Relaxed structures from a DFT study of RuO4 adsorbed on Al-terminated RuAl(100) precovered with 16.7 H per nm²

They can include metastable forms and reference structures, such as a clean host or a free molecule. Learned potentials proposed many of the starting structures, and made any amorphous part.

A slab (Al48H18O4Ru37), relaxed in rev-vdW-DF2 with the first 48 atoms held:
107
Lattice="10.7907 0 0 -4.1503 9.9606 0 0 0 25" pbc="T T F"
Al 0 0 6
Al 4.15 0.83 6
Al 8.3 1.66 6
Al 1.66 2.49 6
Al 5.81 3.32 6
Al -0.83 4.15 6
Al 3.32 4.98 6
Al 7.471 5.81 6
Al 0.83 6.64 6
Al 4.98 7.471 6
Al -1.66 8.3 6
Al 2.49 9.131 6
Ru 2.075 0.415 7.496
Ru 6.225 1.245 7.496
Ru -0.415 2.075 7.496
Ru 3.735 2.905 7.496
Ru 7.886 3.735 7.496
Ru 1.245 4.565 7.496
Ru 5.395 5.395 7.496
Ru -1.245 6.225 7.496
Ru 2.905 7.056 7.496
Ru 7.055 7.886 7.496
Ru 0.415 8.716 7.496
Ru 4.565 9.546 7.496
Al 0 0 8.993
Al 4.15 0.83 8.993
Al 8.3 1.66 8.993
Al 1.66 2.49 8.993
Al 5.81 3.32 8.993
Al -0.83 4.15 8.993
Al 3.32 4.98 8.993
Al 7.471 5.81 8.993
Al 0.83 6.64 8.993
Al 4.98 7.471 8.993
Al -1.66 8.3 8.993
Al 2.49 9.131 8.993
Ru 2.075 0.415 10.489
Ru 6.225 1.245 10.489
Ru -0.415 2.075 10.489
Ru 3.735 2.905 10.489
Ru 7.886 3.735 10.489
Ru 1.245 4.565 10.489
Ru 5.395 5.395 10.489
Ru -1.245 6.225 10.489
Ru 2.905 7.056 10.489
Ru 7.055 7.886 10.489
Ru 0.415 8.716 10.489
Ru 4.565 9.546 10.489
Al 4.105 0.864 11.904
Al 1.599 2.529 11.943
Al 5.039 7.431 11.934
Al 2.537 9.113 11.858
Al 0.003 0.004 11.965
Al 8.259 1.658 11.98
Al 5.827 3.279 11.98
Al -0.847 4.163 12.002
Al 3.318 4.983 11.958
Al 7.492 5.793 12.001
Al 0.819 6.667 11.971
Al -1.628 8.3 11.969
Ru 2.048 0.47 13.434
Ru 6.116 1.076 13.438
Ru 3.673 2.922 13.431
Ru 0.518 8.849 13.41
Ru 4.611 9.494 13.427
Ru 2.98 7.063 13.463
Ru -0.521 2.076 13.579
Ru 1.212 4.668 13.587
Ru 5.431 5.305 13.569
Ru 7.168 7.882 13.57
Ru 7.803 3.604 13.749
Ru -1.154 6.349 13.752
H 2.2 8.612 13.869
H -2.071 4.976 14.23
Al 1.541 2.567 14.738
Al 5.113 7.403 14.717
Al 10.789 0 14.897
Al 5.658 2.997 14.924
Al 3.325 4.98 14.914
Al -1.419 8.575 14.926
Al 8.051 1.357 14.951
Al 0.997 6.959 14.97
H 1.804 0.469 15.055
H 3.582 3.139 15.053
Al -0.739 4.083 15.092
Al 7.381 5.867 15.081
H 3.131 6.855 15.085
H 4.809 9.44 15.059
H -0.634 1.967 15.247
H 5.376 5.159 15.238
H 7.286 7.992 15.238
H 1.263 4.801 15.257
H 7.68 3.403 15.411
H -1.022 6.55 15.416
Al 3.467 1.298 15.626
Ru 1.295 9.945 15.936
Al 3.3 8.617 15.957
O 5.019 1.991 16.306
H 2.076 2.217 16.329
O -0.716 9.557 16.296
O 7.463 0.408 16.403
H 4.684 7.694 16.413
O 1.683 7.917 16.372
H 3.334 4.991 16.519
H 6.628 9.939 16.503
H -0.802 4.133 16.678
H 7.43 5.832 16.669

A slab (Al48H18O4Ru37, net moment 2.1 μB), relaxed in rev-vdW-DF2 with the first 48 atoms held:
107
Lattice="10.7907 0 0 -4.1503 9.9606 0 0 0 25" pbc="T T F"
Al 0 0 6
Al 4.15 0.83 6
Al 8.3 1.66 6
Al 1.66 2.49 6
Al 5.81 3.32 6
Al -0.83 4.15 6
Al 3.32 4.98 6
Al 7.471 5.81 6
Al 0.83 6.64 6
Al 4.98 7.471 6
Al -1.66 8.3 6
Al 2.49 9.131 6
Ru 2.075 0.415 7.496
Ru 6.225 1.245 7.496
Ru -0.415 2.075 7.496
Ru 3.735 2.905 7.496
Ru 7.886 3.735 7.496
Ru 1.245 4.565 7.496
Ru 5.395 5.395 7.496
Ru -1.245 6.225 7.496
Ru 2.905 7.056 7.496
Ru 7.055 7.886 7.496
Ru 0.415 8.716 7.496
Ru 4.565 9.546 7.496
Al 0 0 8.993
Al 4.15 0.83 8.993
Al 8.3 1.66 8.993
Al 1.66 2.49 8.993
Al 5.81 3.32 8.993
Al -0.83 4.15 8.993
Al 3.32 4.98 8.993
Al 7.471 5.81 8.993
Al 0.83 6.64 8.993
Al 4.98 7.471 8.993
Al -1.66 8.3 8.993
Al 2.49 9.131 8.993
Ru 2.075 0.415 10.489
Ru 6.225 1.245 10.489
Ru -0.415 2.075 10.489
Ru 3.735 2.905 10.489
Ru 7.886 3.735 10.489
Ru 1.245 4.565 10.489
Ru 5.395 5.395 10.489
Ru -1.245 6.225 10.489
Ru 2.905 7.056 10.489
Ru 7.055 7.886 10.489
Ru 0.415 8.716 10.489
Ru 4.565 9.546 10.489
Al 0.829 6.644 11.922
Al 4.148 0.841 11.969
Al 8.301 1.658 11.976
Al 1.662 2.48 11.969
Al 5.809 3.32 11.976
Al -0.832 4.146 11.968
Al 3.328 4.978 11.972
Al 7.46 5.81 11.969
Al 4.993 7.47 11.972
Al -1.664 8.302 11.97
Al 2.489 9.135 11.971
Al 6.64 9.959 11.977
Ru 2.081 0.409 13.507
Ru 6.212 1.24 13.512
Ru -0.411 2.076 13.53
Ru 3.745 2.911 13.513
Ru 7.88 3.74 13.498
Ru 1.248 4.555 13.497
Ru 5.392 5.397 13.511
Ru -1.261 6.231 13.506
Ru 2.921 7.06 13.496
Ru 7.063 7.873 13.517
Ru 0.411 8.732 13.5
Ru 4.561 9.54 13.507
Al 0.838 6.648 14.644
Al 8.247 1.653 14.86
Al 1.721 2.494 14.869
Al -0.856 4.191 14.86
Al 6.647 9.907 14.865
Al 4.152 0.832 14.974
Al 5.812 3.326 14.965
Al 3.337 4.983 14.961
Al 7.452 5.804 14.975
Al 4.982 7.465 14.968
Al -1.662 8.309 14.969
Al 2.494 9.133 14.96
H 2.096 0.4 15.172
H 6.211 1.243 15.181
H 3.752 2.911 15.182
H 7.861 3.75 15.161
H 1.248 4.607 15.169
H 5.392 5.396 15.177
H -1.239 6.233 15.183
H 2.896 7.054 15.169
H 7.064 7.871 15.186
H 0.418 8.707 15.173
H 4.549 9.526 15.171
H 5.8 3.327 16.548
H 3.262 5.034 16.545
H 2.438 9.057 16.544
O -0.043 0.239 16.586
H 4.156 0.82 16.557
O 8.533 1.735 16.581
O 1.446 2.453 16.592
O -0.753 3.956 16.585
H 7.474 5.81 16.557
H 4.97 7.462 16.551
H -1.587 8.254 16.552
Ru -0.405 2.09 16.669

A slab (Al48H18O4Ru37), relaxed in rev-vdW-DF2 with the first 48 atoms held:
107
Lattice="10.7907 0 0 -4.1503 9.9606 0 0 0 25" pbc="T T F"
Al 0 0 6
Al 4.15 0.83 6
Al 8.3 1.66 6
Al 1.66 2.49 6
Al 5.81 3.32 6
Al -0.83 4.15 6
Al 3.32 4.98 6
Al 7.471 5.81 6
Al 0.83 6.64 6
Al 4.98 7.471 6
Al -1.66 8.3 6
Al 2.49 9.131 6
Ru 2.075 0.415 7.496
Ru 6.225 1.245 7.496
Ru -0.415 2.075 7.496
Ru 3.735 2.905 7.496
Ru 7.886 3.735 7.496
Ru 1.245 4.565 7.496
Ru 5.395 5.395 7.496
Ru -1.245 6.225 7.496
Ru 2.905 7.056 7.496
Ru 7.055 7.886 7.496
Ru 0.415 8.716 7.496
Ru 4.565 9.546 7.496
Al 0 0 8.993
Al 4.15 0.83 8.993
Al 8.3 1.66 8.993
Al 1.66 2.49 8.993
Al 5.81 3.32 8.993
Al -0.83 4.15 8.993
Al 3.32 4.98 8.993
Al 7.471 5.81 8.993
Al 0.83 6.64 8.993
Al 4.98 7.471 8.993
Al -1.66 8.3 8.993
Al 2.49 9.131 8.993
Ru 2.075 0.415 10.489
Ru 6.225 1.245 10.489
Ru -0.415 2.075 10.489
Ru 3.735 2.905 10.489
Ru 7.886 3.735 10.489
Ru 1.245 4.565 10.489
Ru 5.395 5.395 10.489
Ru -1.245 6.225 10.489
Ru 2.905 7.056 10.489
Ru 7.055 7.886 10.489
Ru 0.415 8.716 10.489
Ru 4.565 9.546 10.489
Al 4.102 0.86 11.899
Al 1.601 2.519 11.948
Al 3.242 4.899 11.925
Al 5.076 7.532 11.898
Al 2.545 9.098 11.894
Al 0.005 0.008 11.976
Al 8.252 1.654 11.993
Al 5.82 3.27 11.99
Al -0.804 4.133 11.965
Al 7.447 5.828 11.959
Al 0.82 6.681 11.985
Al -1.608 8.307 11.99
H 4.27 6.13 12.806
H 8.71 4.978 13.19
Ru 2.047 0.474 13.441
Ru 6.101 1.052 13.46
Ru 3.671 2.911 13.453
Ru 2.977 7.045 13.455
Ru 0.562 8.876 13.45
Ru 4.601 9.487 13.454
Ru -0.526 2.078 13.575
Ru 1.204 4.665 13.585
Ru 5.472 5.268 13.649
Ru 7.17 7.877 13.576
Ru 7.808 3.622 13.791
Ru -1.165 6.332 13.773
Al 1.509 2.581 14.757
Al 5.162 7.388 14.795
Al 0.006 0.003 14.902
Al 3.305 4.953 14.948
Al -1.413 8.58 14.935
Al 8.061 1.379 14.956
Al 5.643 2.966 14.969
Al 0.988 6.958 14.967
H 1.804 0.483 15.06
H 3.561 3.108 15.075
Al -0.822 4.137 15.088
Al 7.503 5.825 15.119
H 3.084 6.824 15.079
H 4.843 9.48 15.074
H -0.608 1.983 15.244
H 7.277 7.979 15.243
H 1.242 4.791 15.253
H 5.41 5.145 15.312
H -1.081 6.44 15.436
H 7.756 3.503 15.453
Al 3.412 1.305 15.712
Al 3.223 8.647 15.705
Ru 1.244 9.951 15.96
O 7.411 0.397 16.349
O 1.662 7.941 16.348
O -0.771 9.551 16.338
O 4.975 1.996 16.359
H 2.028 2.229 16.358
H 4.609 7.729 16.378
H 3.301 4.969 16.55
H -4.142 9.955 16.507
H -0.722 4.081 16.679
H 7.42 5.901 16.709

A slab (Al48H18O4Ru37), relaxed in rev-vdW-DF2 with the first 48 atoms held:
107
Lattice="10.7907 0 0 -4.1503 9.9606 0 0 0 25" pbc="T T F"
Al 0 0 6
Al 4.15 0.83 6
Al 8.3 1.66 6
Al 1.66 2.49 6
Al 5.81 3.32 6
Al -0.83 4.15 6
Al 3.32 4.98 6
Al 7.471 5.81 6
Al 0.83 6.64 6
Al 4.98 7.471 6
Al -1.66 8.3 6
Al 2.49 9.131 6
Ru 2.075 0.415 7.496
Ru 6.225 1.245 7.496
Ru -0.415 2.075 7.496
Ru 3.735 2.905 7.496
Ru 7.886 3.735 7.496
Ru 1.245 4.565 7.496
Ru 5.395 5.395 7.496
Ru -1.245 6.225 7.496
Ru 2.905 7.056 7.496
Ru 7.055 7.886 7.496
Ru 0.415 8.716 7.496
Ru 4.565 9.546 7.496
Al 0 0 8.993
Al 4.15 0.83 8.993
Al 8.3 1.66 8.993
Al 1.66 2.49 8.993
Al 5.81 3.32 8.993
Al -0.83 4.15 8.993
Al 3.32 4.98 8.993
Al 7.471 5.81 8.993
Al 0.83 6.64 8.993
Al 4.98 7.471 8.993
Al -1.66 8.3 8.993
Al 2.49 9.131 8.993
Ru 2.075 0.415 10.489
Ru 6.225 1.245 10.489
Ru -0.415 2.075 10.489
Ru 3.735 2.905 10.489
Ru 7.886 3.735 10.489
Ru 1.245 4.565 10.489
Ru 5.395 5.395 10.489
Ru -1.245 6.225 10.489
Ru 2.905 7.056 10.489
Ru 7.055 7.886 10.489
Ru 0.415 8.716 10.489
Ru 4.565 9.546 10.489
Al 4.101 0.863 11.908
Al 1.601 2.53 11.944
Al 5.041 7.43 11.934
Al 2.541 9.097 11.897
Al 10.788 0.001 11.966
Al 8.269 1.658 11.979
Al 5.822 3.294 11.97
Al -0.849 4.163 12.004
Al 3.318 4.983 11.966
Al 7.494 5.794 12.003
Al 0.82 6.67 11.979
Al -1.632 8.3 11.971
Ru 2.038 0.468 13.434
Ru 6.143 1.115 13.395
Ru 3.672 2.918 13.434
Ru 2.976 7.043 13.429
Ru 0.504 8.843 13.397
Ru 4.604 9.484 13.429
Ru -0.518 2.074 13.581
Ru 1.206 4.66 13.58
Ru 5.44 5.296 13.571
Ru 7.163 7.883 13.571
Ru 7.807 3.606 13.748
Ru -1.157 6.347 13.747
H -2.074 4.98 14.249
H 1.832 9.57 14.439
Al 1.543 2.568 14.746
Al 5.094 7.394 14.709
Al 8.069 1.36 14.948
Al 5.654 3.002 14.927
Al 3.32 4.989 14.902
Al 1.017 6.968 14.948
Al -1.428 8.567 14.928
Al 6.632 9.957 14.902
H 1.795 0.462 15.054
H 3.585 3.146 15.054
Al -0.734 4.086 15.095
Al 7.375 5.874 15.088
H 3.108 6.873 15.055
H 4.811 9.426 15.055
H -0.63 1.966 15.249
H 1.263 4.806 15.248
H 5.381 5.147 15.239
H 7.278 7.994 15.239
H 7.676 3.402 15.409
H -1.018 6.546 15.408
Al 3.474 1.282 15.593
Al 3.277 8.606 15.912
Ru 1.284 9.935 16.014
O 5.012 1.993 16.309
H 2.085 2.208 16.324
O -0.742 9.549 16.309
O 7.472 0.398 16.392
H 4.666 7.68 16.392
O 1.676 7.889 16.391
H 3.331 5.003 16.508
H 6.623 9.942 16.508
H -0.806 4.133 16.68
H 7.443 5.83 16.674

A slab (Al48H18Ru36), relaxed in rev-vdW-DF2 with the first 48 atoms held:
102
Lattice="10.7907 0 0 -4.1503 9.9606 0 0 0 25" pbc="T T F"
Al 0 0 6
Al 4.15 0.83 6
Al 8.3 1.66 6
Al 1.66 2.49 6
Al 5.81 3.32 6
Al -0.83 4.15 6
Al 3.32 4.98 6
Al 7.471 5.81 6
Al 0.83 6.64 6
Al 4.98 7.471 6
Al -1.66 8.3 6
Al 2.49 9.131 6
Ru 2.075 0.415 7.496
Ru 6.225 1.245 7.496
Ru -0.415 2.075 7.496
Ru 3.735 2.905 7.496
Ru 7.886 3.735 7.496
Ru 1.245 4.565 7.496
Ru 5.395 5.395 7.496
Ru -1.245 6.225 7.496
Ru 2.905 7.056 7.496
Ru 7.055 7.886 7.496
Ru 0.415 8.716 7.496
Ru 4.565 9.546 7.496
Al 0 0 8.993
Al 4.15 0.83 8.993
Al 8.3 1.66 8.993
Al 1.66 2.49 8.993
Al 5.81 3.32 8.993
Al -0.83 4.15 8.993
Al 3.32 4.98 8.993
Al 7.471 5.81 8.993
Al 0.83 6.64 8.993
Al 4.98 7.471 8.993
Al -1.66 8.3 8.993
Al 2.49 9.131 8.993
Ru 2.075 0.415 10.489
Ru 6.225 1.245 10.489
Ru -0.415 2.075 10.489
Ru 3.735 2.905 10.489
Ru 7.886 3.735 10.489
Ru 1.245 4.565 10.489
Ru 5.395 5.395 10.489
Ru -1.245 6.225 10.489
Ru 2.905 7.056 10.489
Ru 7.055 7.886 10.489
Ru 0.415 8.716 10.489
Ru 4.565 9.546 10.489
Al 4.115 0.854 11.908
Al 8.32 1.665 11.927
Al 5.799 3.327 11.927
Al 0.833 6.62 11.927
Al 5.002 7.455 11.944
Al -1.671 8.308 11.927
Al 2.515 9.114 11.927
Al 10.778 0.001 11.979
Al 1.643 2.501 11.969
Al -0.814 4.14 11.961
Al 3.315 4.991 11.979
Al 7.46 5.817 11.96
Ru 6.223 1.205 13.435
Ru 0.452 8.734 13.438
Ru 2.04 0.445 13.549
Ru 3.694 2.925 13.548
Ru 2.924 7.073 13.466
Ru 4.557 9.52 13.466
Ru -0.43 2.079 13.579
Ru 7.886 3.723 13.578
Ru 1.236 4.577 13.578
Ru 5.402 5.379 13.57
Ru -1.234 6.229 13.577
Ru 7.072 7.886 13.57
H 1.7 9.658 14.306
H -2.061 4.971 14.365
Al 4.195 0.801 14.693
Al 8.214 1.557 14.713
Al 5.798 3.211 14.687
Al 0.891 6.758 14.713
Al -1.565 8.354 14.688
Al 4.947 7.492 14.815
Al 3.309 5.033 14.949
Al 6.588 9.95 14.949
Al 1.672 2.482 14.988
Al 7.325 5.908 15.046
Al -0.67 4.044 15.074
H 2.008 0.428 15.23
H 3.699 2.963 15.23
H 7.768 3.518 15.248
H 5.367 5.326 15.247
H -1.09 6.417 15.247
H 2.8 7.245 15.157
H 7.107 7.938 15.247
H 4.35 9.568 15.157
H -0.495 2.019 15.254
H 1.266 4.66 15.253
H 4.669 7.678 16.462
Al 3.068 8.745 16.487
H 1.663 2.489 16.588
H -0.902 4.197 16.638
H 3.306 5.12 16.555
H 7.495 5.795 16.624
H 6.506 9.92 16.555
